formula & space group & theory & remark & result \\
\hline
tetragonal Zr2Zn3 & P4/mbm & MACE-MPA-0 (machine-learned potential) & doubtful: the cell is unstable against strain in DFT & elastic stiffness constant C44 71.51 GPa; Hill-averaged Poisson ratio 0.301; polycrystalline longitudinal elastic wave velocity v_l 4.667 km s⁻¹; polycrystalline shear wave velocity 2.488 km s⁻¹; θ_D^el 314.9 K \\
Cs2Ga2AsPO & Cm & DFT (PBEsol) & doubtful & directional harmonic mean hole mass ⟨1/m_h*⟩⁻¹ 0.507 m0 \\